First-principles data

At the SCAN level, ZrTiGe2Se8 (Immm) (remark: doubtful: it includes the strain energy of another functional's geometry) shows an energy of formation of -0.57 eV/atom.
According to PBE, ordered K0.6Na0.4Br (I4/mmm) has an energy of formation of -1.73 eV/atom.
At the PBEsol level, Na3SbO3 (I-43m) shows an energy of formation of -1.60 eV/atom.
According to PET-OMat-S (machine-learned potential), ordered InSb0.75P0.25 (P-43m) has an energy of formation of -0.11 eV/atom.
At the revPBE level, YScFe4 (F-43m) (remark: doubtful: it includes the strain energy of another functional's geometry) shows an energy of formation of -0.12 eV/atom.
According to PBEsol, RuCoAl2 (I4/mmm) has an energy of formation of -0.62 eV/atom.
According to PBE+D3(BJ), BGaAlSb3 (P3m1) (remark: doubtful: it includes the strain energy of another functional's geometry) has an energy of formation of 0.21 eV/atom.
According to LDA, ordered Ge0.5Si0.5O2 (P-6m2) has an energy of formation of -2.41 eV/atom.
According to SevenNet-0 (machine-learned potential), SrLa2SnO6 (P2_1/c) has an energy of formation of -2.74 eV/atom.
According to SevenNet-0 (machine-learned potential), CoPtFe2 (Pmmm) has an energy of formation of -0.11 eV/atom.
At the PET-MAD-S 1.6 (machine-learned potential) level, ZrPtSe4 (P2/m) (remark: doubtful: it includes the strain energy of another functional's geometry) shows an energy of formation of -0.91 eV/atom.
At the MACE-MPA-0 (machine-learned potential) level, AuCuSn8 (C222) shows an energy of formation of -0.02 eV/atom.
According to PBE+D3(BJ), LiCuInS3 (Imm2) (remark: doubtful: it includes the strain energy of another functional's geometry) has an energy of formation of -0.46 eV/atom.
At the AM05 level, In5AlP6 (Cm) (remark: doubtful: it includes the strain energy of another functional's geometry) shows an energy of formation of -0.26 eV/atom.
At the PBE level, Sn2Sb2O7 (P2_1/c) shows an energy of formation of -0.98 eV/atom.
According to PBE, WNb2Mo3Co7 (R3m) (remark: doubtful: it includes the strain energy of another functional's geometry) has an energy of formation of -0.06 eV/atom.
At the PBEsol level, KAl2Ga (F-43m) shows an energy of formation of 0.27 eV/atom.
According to LDA, NiAuAg6In4 (Cm) has an energy of formation of -0.05 eV/atom.
According to SevenNet-l3i5 (machine-learned potential), TiAl3N4 (Pm-3m) has an energy of formation of -1.28 eV/atom.
According to TPSS, Ti3MoSi4 (Pmmm) has an energy of formation of -0.49 eV/atom.
According to PBE+D3(BJ), WMoSe4 (P-3m1) has an energy of formation of -0.62 eV/atom.
At the rVV10 level, GeBiGa3Te7 (P3m1) shows an energy of formation of -0.14 eV/atom.
At the PBE level, ordered Ge0.2Si0.8C (I-4m2) shows an energy of formation of -0.13 eV/atom.
At the LDA level, TaNbO5 (Pmc2_1) (remark: doubtful: it includes the strain energy of another functional's geometry) shows an energy of formation of -2.97 eV/atom.